Simulation summary

r2SCAN meta-GGA run on CeAsTe [Pnma] finished: magnetic moment = 0.33 Bohr magnetons per atom